Calculated properties

r²SCAN+rVV10 gives Hf0.5Zr0.5O2:Sc (Pca2₁, 12.5% cation-site substitution, 3.12% of O sites vacant for charge balance) ((001) thin film, 0% epitaxial strain, one Hf14Zr14Sc4O62 SQS supercell, lowest unconstrained path found for ferroelectric switching of 32 f.u.) a transition-state volume per cation of 33.37 Å^3 and a theoretical band gap Eg (at the transition state) of 4.29 eV. hybrid DFT (HSE06) predicts that Al-site Cr in sapphire (Al2O3) (charge +1, spin 1, about C1 symmetry, nucleus: Al with 6 O at 1.85 to 1.96 Å, 3.27 Å from the atom with the most spin) (remark: the isotropic part lacks core polarization) has a principal ²⁷Al hyperfine coupling of smallest magnitude of 3.77 MHz, an intermediate-magnitude principal component of A(²⁷Al) of 3.88 MHz and a ²⁷Al principal hyperfine constant Aii (largest in magnitude) of 6.37 MHz. LAK on r²SCAN geometries gives an O atom (bonded to 4 Zn; 2.82 Å from the defect) at an O vacancy holding two H (charge 0; as two H on metals; the missing O was bonded to 1 Ga and 3 Zn; nearest metals Ga at 1.7 Å, Zn at 2.2 Å, Zn at 2.4 Å, Zn at 2.5 Å and Zn at 3.3 Å) in non-crystalline Ga-Zn oxide of metal composition Ga:Zn = 1:2 (remark: such values missed their lab check; a learned potential made the glass; includes a lasting rearrangement of the glass) a ¹⁷O NMR quadrupolar coupling parameter C_Q of -1.88 MHz. hybrid DFT (HSE06) predicts that Zn-site Pb in wurtzite OZn (net spin moment: 1 μB for charge +1, 0 μB for charge 0) (remark: such values missed their lab check) has a Franck–Condon shift dFC in charge state +1, from the geometry of charge state 0 of 0.77 eV, a SHR in charge state +1, from the geometry of charge state 0 of 18, a ħΩ (charge +1, +1/0 configuration coordinate) of 38 meV, a Franck–Condon shift dFC in charge state 0, from the geometry of charge state +1 of 0.72 eV, a SHR in charge state 0, from the geometry of charge state +1 of 18 and a ħΩ (charge 0, +1/0 configuration coordinate) of 35 meV. hybrid DFT (HSE06) predicts that Sc on Hf's site next to W on Hf's site in monoclinic HfO2 (P21/c) (charge +2, spin 1/2, about C1 symmetry, nucleus: Sc with 7 O at 2.09 to 2.30 Å, part of the defect, 2.18 Å from the atom with the most spin) (remark: transition-metal guests' couplings missed their lab check) has a Fermi contact hyperfine coupling of ⁴⁵Sc of -11.2 MHz and a ⁴⁵Sc dipolar hyperfine coupling constant T (A∥ = a_iso + 2T) of 0.43 MHz. DFT (r2SCAN) gives an O atom (bonded to 3 In and 1 Zn; 2.80 Å from the defect) at an O vacancy holding two H (charge 0; as two H on metals; the missing O was bonded to 2 In, 1 Ga and 1 Zn; nearest metals Zn at 1.7 Å, Ga at 2.0 Å, In at 2.8 Å, In at 2.8 Å and In at 3.2 Å) in amorphous indium gallium zinc oxide with an atomic ratio of In:Ga:Zn = 3:2:1 (remark: not checked against measurements; a learned potential made the glass; includes a lasting rearrangement of the glass; with the core hole its sign may differ) an initial-state oxygen 1s core-electron binding energy minus its mean value in the film without defects of 0.51 eV and a defect-induced initial-state shift in the O 1s binding energy of the same atom of 0.10 eV. HSE06 on r²SCAN geometries gives an O atom (bonded to 1 In and 3 Zn; 2.84 Å from the defect) at an O vacancy with one H 2.2 Å away (charge -1; as H on metal; the missing O was bonded to 1 In, 1 Ga and 2 Zn; the metals nearest to the vacant site are Zn at 1.4 Å, Ga at 1.5 Å, Zn at 2.0 Å, In at 2.4 Å and Zn at 3.4 Å) in amorphous indium gallium zinc oxide with an atomic ratio of In:Ga:Zn = 4:2:3 (remark: such values missed their lab check; a learned potential made the glass; it may ionize in a larger cell; metals trap two of the electrons, and in HSE06 such forms are almost never as stable as charge +1) a ¹⁷O NMR quadrupolar coupling parameter C_Q of 2.53 MHz. r²SCAN+rVV10 predicts that a C atom (bonded to 3 H and N, and to W of the surface) of intact adsorbed Ta(NMe2)5 on clean (110) surface of tungsten (adsorption density 0.88 nm⁻²) (remark: partly dissociated, with a bond stretched by over 18%; at best metastable, as a reacted form is lower) has a length of the shortest carbon–hydrogen bond of 1.10 angstrom, a maximum bond distance r_max(C–H) of 1.12 angstrom, a length of the C–N bond of 1.46 angstrom, a C–W(surf) bond length of 2.63 angstrom and a height above the topmost non-hydrogen atom of the adsorbate-free surface of 2.5 angstrom. hybrid DFT (HSE06) gives an interstitial H atom in α-quartz GeO2 (net spin moment: 1 μB for charge 0, 0 μB for charge -1) (remark: one charge is never the lowest (negative U); one vibration describes it poorly; such values missed their lab check) a SHR in charge state 0, from the geometry of charge state -1 of 140, a ħΩ (charge 0, 0/-1 configuration coordinate) of 17 meV, a SHR in charge state -1, from the geometry of charge state 0 of 59, a ħΩ (charge -1, 0/-1 configuration coordinate) of 25 meV and a spectral width of the emission at T = 0 K (h⁺ capture, initial q = -1) of 0.52 eV. r²SCAN+rVV10 gives diamond(111), with one H on each top C atom, after replacing 1.1 H per nm² by Cl (0.88 nm² cell) a mean net atomic charge (Bader) before modification, surface C that gains 1 added Cl neighbours of 0.02 e, an avg. Bader partial charge, surface C carrying 1 added Cl, after modification of 0.08 e, an initial mean bond distance to back-bonded C neighbors, intact bonds, for surface C that takes up 1 added Cl of 1.532 angstrom and an average length of the unbroken C–C back bonds after surface modification, for surface C atoms with 1 added Cl attached of 1.533 angstrom. ωB97X-D3(BJ) predicts that the gas-phase protolysis RuF5 + HN(CH3)2 → Ru(N(CH3)2)F4 + HF has a new Ru–N bond length in the first product of 1.77 angstrom, a Mayer bond order of the first product's new ruthenium–nitrogen bond of 1.42, a net atomic charge of Ru in the first product by Hirshfeld partitioning of 0.84 e, an interatomic distance R(H-F) of the newly created bond in the second product of 0.93 angstrom and a Mayer's bond order for the new hydrogen-fluorine bond in the second-listed product of 0.97. HSE06 on r²SCAN geometries gives an O atom (bonded to 3 Ga; 2.86 Å from the defect) at an O vacancy (charge +2; the missing O was bonded to 3 Ga; nearest metals Ga at 1.9 Å, Ga at 2.1 Å, Ga at 2.4 Å, Ga at 3.1 Å and In at 3.3 Å) in amorphous In-Ga oxide (In:Ga = 1:2) (remark: such values missed their lab check; a learned potential made the glass) a ¹⁷O NMR quadrupolar coupling parameter C_Q of 6.04 MHz. RPBE//rev-vdW-DF2 predicts that dissociation of adsorbed CH3Br into CH3* and Br* on Si-terminated Mo5Si3(110) (remark: the reactant is unbound in this method, so this means little) has a forward barrier Ea,fwd, referenced to the adsorbed reactant of 0.30 eV. hybrid DFT (HSE06) predicts that Ga-doped wurtzite Zn0.67Mg0.33O with Ga on 4.17% of cation sites and charge-compensating vacancies on 2.08% of cation sites (stress-free, Zn29Mg16Ga2O48 SQS supercell, one configuration) (remark: this method missed its lab check) has a theoretical band gap Eg (counting any defect levels) of 2.72 eV. rev-vdW-DF2 predicts that a single palladium atom in place of Si in the top plane of the Ru/Si-terminated CsCl-type RuSi (110) surface (remark: this method missed its lab check on pure metals) has a substitution energy E_sub (Pd on the Si site, elemental solid reference states) of 1.41 eV and an energy of segregation from the corresponding site 4.2 Å deep to this site (negative if favorable) of -0.84 eV. optB88-vdW//rev-vdW-DF2 gives CH3 on a tetragonal MoSi2(110) surface terminated by both Mo and Si atoms (remark: the same calculation in rev-vdW-DF2 missed its lab check on binding energies) a ΔG_ads (harmonic approximation, 200 °C, 10 Pa) of -0.73 eV, a ΔG_ads (harmonic approximation, 300 °C, 10 Pa) of -0.48 eV and a ΔG_ads (harmonic approximation, 400 °C, 10 Pa) of -0.23 eV.